Calculated properties

BEEF-vdW gives the (010) surface plane of Cu-In-Ga compound CuInGa3 (P21/m, monoclinic) (3.9 Å film) (remark: doubtful: it includes the strain energy of another functional's geometry) a surface energy of 0.52 J m⁻².

LDA predicts that the (11-20) surface of CdBiSb (P3m1) (6.4 Å film) (remark: doubtful: it includes the strain energy of another functional's geometry) has a surface energy of 0.53 J m⁻².